DFT results

formula, system, functional, d(O–As) at the defect [angstrom], net μ_spin [μB]
α-quartz SiO2, "native oxygen interstitial next to an arsenic-on-silicon substitution, defect charge 0, C1 point symmetry", r2SCAN, 1.718, 1